Computed values

- C14H26Cl4Hg2N2O4P2S2 in P-1: r2SCAN+rVV10 E(VB) − E(VB−1) 0.89 eV